When the gas-phase ion-pair formation e⁻ + Fe(acac)3 → Fe(acac)2⁺ + acac⁻ + e⁻ (acac: acetylacetonato) is calculated with r2SCAN-D4//ωB97X-D3(BJ) (remark: not checked against measurements), the 0 K thermochemical threshold energy is 6.11 eV.
We ran r2SCAN-D4//ωB97X-D3(BJ) on the gas-phase dissociative ionization e⁻ + VH(OEt)3 → VH(OEt)2⁺ + OEt + 2 e⁻ (remark: not checked against measurements; a structure keeps a stray imaginary mode) and found that its 0 K thermochemical threshold energy is 10.47 eV.
When the gas-phase dissociative electron attachment e⁻ + Mo(CO)5(py) → Mo(CO)4(py)⁻ + CO (py: pyridine) is calculated with r2SCAN-D4//ωB97X-D3(BJ) (remark: not checked against measurements), the 0 K thermochemical threshold energy is 0.21 eV.
We ran ωB97M-V//ωB97X-D3(BJ) on the gas-phase dissociative electron attachment e⁻ + Sc(allyl)3 → Sc(allyl)2 + allyl⁻ (remark: not checked against measurements) and found that its 0 K thermochemical threshold energy is 2.49 eV.
We ran CCSD(T)//ωB97X-D3(BJ) on the gas-phase dissociative ionization e⁻ + BMe3(NMe3) → BMe3⁺ + NMe3 + 2 e⁻ (remark: not checked against measurements) and found that its 0 K thermochemical threshold energy is 10.73 eV.
When the gas-phase dissociative ionization e⁻ + As(OH)(OiPr)2 → As(OiPr)2 + OH⁺ + 2 e⁻ is calculated with r2SCAN-D4//ωB97X-D3(BJ) (remark: not checked against measurements), the 0 K thermochemical threshold energy is 16.76 eV.
When the gas-phase dissociative electron attachment e⁻ + Si(OH)(OMe)3 → Si(OMe)3 + OH⁻ is calculated with CCSD(T)//ωB97X-D3(BJ) (remark: not checked against measurements), the 0 K thermochemical threshold energy is 4.16 eV.
We ran ωB97M-V//ωB97X-D3(BJ) on the gas-phase dissociative ionization e⁻ + Mg(OH)(dmap) → Mg(OH)⁺ + dmap + 2 e⁻ (dmap: 1-dimethylamino-2-propoxo) (remark: not checked against measurements) and found that its 0 K thermochemical threshold energy is 12.24 eV.
When the gas-phase dissociative electron attachment e⁻ + SiCl3(iPr-amd) → SiCl2(iPr-amd) + Cl⁻ (iPr-amd: N,N'-diisopropylacetamidinato) is calculated with r2SCAN-D4//ωB97X-D3(BJ) (remark: not checked against measurements), the 0 K thermochemical threshold energy is 0.78 eV.
When the gas-phase dissociative ionization e⁻ + SbCl3(NMe3) → SbCl2(NMe3) + Cl⁺ + 2 e⁻ is calculated with r2SCAN-D4//ωB97X-D3(BJ) (remark: not checked against measurements), the 0 K thermochemical threshold energy is 16.53 eV.
When the dissociative attachment process e + TeH(NiPr2) → H + Te(NiPr2)⁻ in the gas phase is calculated with CCSD(T)//ωB97X-D3(BJ) (remark: not checked against measurements), the 0 K thermochemical threshold energy is 0.89 eV.
When the gas-phase dissociative electron attachment e⁻ + SeCl(OSiMe3) → SeCl⁻ + OSiMe3 is calculated with ωB97M-V//ωB97X-D3(BJ) (remark: not checked against measurements), the 0 K thermochemical threshold energy is 0.42 eV.
When the gas-phase dissociative ionization e⁻ + PhNMe2 → C7H8N (SMILES C[N]c1ccccc1) + CH3⁺ + 2 e⁻ (parent molecule: N,N-dimethylaniline) is calculated with CCSD(T)//ωB97X-D3(BJ), the 0 K thermochemical threshold energy is 12.77 eV.
We ran ωB97M-V//ωB97X-D3(BJ) on the gas-phase dissociative ionization e⁻ + AsMe2(OSiMe3) → AsMe2 + OSiMe3⁺ (rearranged) + 2 e⁻ (remark: not checked against measurements) and found that its 0 K thermochemical threshold energy is 9.68 eV.
We ran r2SCAN-D4//ωB97X-D3(BJ) on the gas-phase dissociative electron attachment e⁻ + Sc(NH2)(OiPr)2 → Sc(NH2)(OiPr)⁻ + OiPr (remark: not checked against measurements) and found that its 0 K thermochemical threshold energy is 4.40 eV.
We ran ωB97M-V//ωB97X-D3(BJ) on the gas-phase ion-pair formation e⁻ + MgCp2(OH2) → MgCp(OH2)⁺ + Cp⁻ + e⁻ (remark: not checked against measurements) and found that its 0 K thermochemical threshold energy is 6.57 eV.
When the gas-phase dissociative electron attachment e⁻ + WCl5(NEt2) → WCl5 + NEt2⁻ is calculated with r2SCAN-D4//ωB97X-D3(BJ) (remark: not checked against measurements), the 0 K thermochemical threshold energy is 1.59 eV.
We ran r2SCAN-D4//ωB97X-D3(BJ) on the gas-phase ion-pair formation e⁻ + AsMe2(OSiMe3) → AsMe2⁺ + OSiMe3⁻ + e⁻ (remark: not checked against measurements) and found that its 0 K thermochemical threshold energy is 8.72 eV.
We ran B2GP-PLYP-D3(BJ)//ωB97X-D3(BJ) on the gas-phase dissociative electron attachment e⁻ + Ti(SiMe3)(OMe)3 → Ti(OMe)3⁻ + SiMe3 (remark: not checked against measurements) and found that its 0 K thermochemical threshold energy is 2.21 eV.
We ran ωB97M-V//ωB97X-D3(BJ) on the gas-phase dissociative ionization e⁻ + TePhCl → TePh⁺ + Cl + 2 e⁻ (remark: not checked against measurements) and found that its 0 K thermochemical threshold energy is 10.53 eV.
We ran CCSD(T)//ωB97X-D3(BJ) on the fragmentation of an isolated Ni(CO)3(OH2) molecule into Ni(CO)3⁻ and H2O upon electron attachment (remark: not checked against measurements; some of this molecule's thresholds have a large triples correction) and found that its 0 K thermochemical threshold energy is -0.73 eV.
When the gas-phase dissociative ionization e⁻ + MgCp(iPr) → Mg(iPr)⁺ + Cp + 2 e⁻ is calculated with r2SCAN-D4//ωB97X-D3(BJ) (remark: not checked against measurements), the 0 K thermochemical threshold energy is 9.80 eV.
We ran ωB97M-V//ωB97X-D3(BJ) on the gas-phase dissociative ionization e⁻ + Co(EtCp)F → CoF + EtCp⁺ + 2 e⁻ (remark: not checked against measurements; a ground state's spin is unsure; spin-contaminated) and found that its 0 K thermochemical threshold energy is 11.41 eV.
When the gas-phase dissociative electron attachment e⁻ + PdCp(NH2) → Pd(NH2) + Cp⁻ is calculated with CCSD(T)//ωB97X-D3(BJ) (remark: not checked against measurements; some of this molecule's thresholds have a large triples correction), the 0 K thermochemical threshold energy is 0.80 eV.